DFT results

DFT (PBEsol) gives the (10-10) face of hexagonal Ir5Co in No. 189 (4.0 Å film) (remark: not the ground state) a density of states N(E) averaged over approximately E_F ± 0.2 eV of 1.363 states/eV per atom and a spin polarization P close to the Fermi level of -33.34 %. GW (G0W0 from r2SCAN) predicts that Pd_Hf in scheelite hafnium germanate (1 in 8) has a calculated gap between the highest occupied and lowest unoccupied levels of 2.791 eV.